First-principles data

With PBE, we obtain for C15 MgZn2 in Fd-3m a lattice parameter a of 7.375 angstrom, a density of 5.135 g/cc and a mean nearest-neighbour (NN) spacing of 2.757 angstrom. Experimentally, MgZn2 (η', distorted Ni2In (B8_2) type, P21/m) has a density of 4.34 g/cm³ (density from lattice constants, precipitate in Al-Zn-Mg alloy, electron diffraction).

Calculations on a sheet of ZrTe2 with PBEsol yield a lattice parameter a of 3.876 angstrom, a mean nearest-neighbour (NN) spacing of 2.882 angstrom, a thickness between the outermost atoms of 3.632 angstrom, a shortest Zr–neighbor distance in the first coordination shell of 2.882 angstrom and a longest Zr–neighbour distance in the first coordination sphere of 2.882 angstrom.

Calculations on GeSi₇ in Pmm2, orthorhombic (4 GPa) with PBEsol yield a lattice parameter a of 3.815 angstrom, a lattice constant b of 7.628 angstrom, a c of 5.375 angstrom, a density of 2.858 g/cc, a mean nearest-neighbour (NN) spacing of 2.326 angstrom and a shortest Ge–neighbor distance in the first coordination shell of 2.355 angstrom.

With PBEsol, we obtain for Na₂Li₂OSe in R3m, rhombohedral (3 GPa) a lattice parameter a of 4.114 angstrom, a c of 18.89 angstrom, a density of 2.785 g/cc, a mean nearest-neighbour (NN) spacing of 2.256 angstrom, a longest Se–neighbour distance in the first coordination sphere of 2.672 angstrom and a ΔV/V0 of -6.920 %.